Simulation summary

At the r2SCAN with HSE06's shift level, non-crystalline Ge38As14Se48 (at.%) (remark: a learned potential made the glass; this method failed a lab check: Tauc gap, between like materials) shows a calculated optical band gap (Tauc) of 0.992 eV.

At the r2SCAN with HSE06's shift level, non-crystalline Al0.54Sr0.46O0.6N0.45 (remark: a learned potential made the glass) shows a calculated optical band gap (Tauc) of 3.29 eV and a refractive index at 633 nm of 1.954.